When a (0 1 0)-oriented surface of GaLiBr4 (No. 14) (outermost layer 2 Br (out of GaBr3), subsurface GaBr (out of GaBr3), Br, Li, Li, Br and GaBr3, from the bulk band edges) is calculated with r²SCAN+rVV10, the electron affinity (EA) is 3.6 eV.
When a (1 0 0)-oriented surface of phase III TlNO3 (outermost layer 2 O, subsurface N, from the bulk band edges) is calculated with HSE06, the electron affinity (EA) is 3.0 eV.
When a (1 0 0)-oriented surface of Bi5AgBa8 (No. 82) (outermost layer a half layer of AgBi, subsurface 2 Ba, from the bulk band edges) is calculated with r²SCAN+rVV10, the electron affinity (EA) is 2.6 eV.
We ran r2SCAN on a (1 1 -1)-oriented surface of ordered CuGaSe0.5S1.5 (No. 5) (outermost layer GaS2, subsurface Cu, from the bulk band edges) and found that its electron affinity (EA) is 4.2 eV.
We ran HSE06 on a (1 1 0)-oriented surface of C16H12CoN6S2 (No. 15) (outermost layer S, subsurface H and CH2, from the bulk band edges) and found that its electron affinity (EA) is 3.0 eV.
When a (1 0 0)-oriented surface of Al2InN3 (No. 36) (outermost layer InN, subsurface Al, from the bulk band edges) is calculated with r2SCAN, the electron affinity (EA) is 3.0 eV.
We ran r2SCAN on a (1 0 0)-oriented surface of ReBa2NaO6 (No. 225) (outermost layer O, subsurface 2 Ba, from the bulk band edges) and found that its electron affinity (EA) is 2.7 eV.
When a (0001)-oriented surface of MoW2Se6 (No. 156) (outermost layer Se, subsurface W, Se, Se, W, Se and Se, from the bulk band edges) is calculated with HSE06, the electron affinity (EA) is 3.8 eV.
We ran r2SCAN on a (1 0 1)-oriented surface of ordered Hf0.5Zr0.5O2 (No. 109) (outermost layer 2 O, subsurface 2 O and Hf3Zr, from the bulk band edges) and found that its electron affinity (EA) is 2.8 eV.
When the (011) surface of orthorhombic Y2W3O12 (Pbcn) (ending in O (out of 3 O) over O, WO, O, O, O, 2 O (out of 3 O) and O, from the bulk band edges) is calculated with HSE06, the electron affinity (EA) is 3.4 eV.
When a (0 1 0)-oriented surface of ordered Sn0.25Ge0.75O2 (No. 71) (outermost layer 2 O, subsurface SnGe3O4, from the bulk band edges) is calculated with HSE06, the electron affinity (EA) is 6.0 eV.
We ran r²SCAN+rVV10 on a (1 0 -1)-oriented surface of InLaBa2Se4 (No. 10) (outermost layer a half layer of BaIn, subsurface Se, from the bulk band edges) and found that its electron affinity (EA) is 3.2 eV.
When a (1 0 3)-oriented surface of Sr4As2O (No. 139) (outermost layer a half layer of Sr, subsurface As, from the bulk band edges) is calculated with HSE06, the electron affinity (EA) is 0.3 eV.
We ran HSE06 on the (211) surface of YWB4 (Pbam) (ending in YWB4 over YWB4, from the bulk band edges) and found that its electron affinity (EA) is 4.0 eV.
We ran HSE06 on a (11-20)-oriented surface of In2TeO6 (No. 150) (outermost layer 2 In, subsurface 2 O, from the bulk band edges) and found that its electron affinity (EA) is 5.1 eV.
We ran r²SCAN+rVV10 on the (111) surface of C12H16AgBF4N4O2 (P-4) (ending in N (out of CN) over 2 H (out of CH2N), half a plane of C, HF, H, C3H3, half a plane of H and CH, from the bulk band edges) and found that its electron affinity (EA) is 1.8 eV.
When a (1 0 -3)-oriented surface of NdK2P2S7 (No. 14) (outermost layer a half layer of S, subsurface a half layer of K4S8, a half layer of S and P, from the bulk band edges) is calculated with r²SCAN+rVV10 (remark: 4f levels left out), the electron affinity (EA) is 3.1 eV.
We ran r2SCAN on a (0 1 0)-oriented surface of M-NbYO4 (outermost layer 2 O, subsurface Y, from the bulk band edges) and found that its electron affinity (EA) is 3.5 eV.
We ran HSE06 on a (0 1 1)-oriented surface of UO8I2 (No. 14) (outermost layer I, subsurface O, from the bulk band edges) and found that its electron affinity (EA) is 3.7 eV.
We ran HSE06 on a (0 1 0)-oriented surface of SnNa4O4 (No. 2) (outermost layer O, subsurface O and 2 Na, from the bulk band edges) and found that its electron affinity (EA) is 3.5 eV.
When a (0001)-oriented surface of Cr2Al4O9 (No. 165) (outermost layer Al, subsurface 3 O, from the bulk band edges) is calculated with r²SCAN+U, the electron affinity (EA) is 2.1 eV.
We ran r2SCAN on a (1 0 0)-oriented surface of YBO3 (No. 63) (outermost layer O, subsurface B, from the bulk band edges) and found that its electron affinity (EA) is 0.6 eV.
We ran HSE06 on a (01-12)-oriented surface of delafossite RhCuO2 (outermost layer O, subsurface CuRh, from the bulk band edges) and found that its electron affinity (EA) is 3.4 eV.
When a (1 1 2)-oriented surface of Hf2Ba3O7 (No. 139) (outermost layer Ba (out of BaO), subsurface O (out of BaO) and 2 O, from the bulk band edges) is calculated with HSE06, the electron affinity (EA) is -0.3 eV.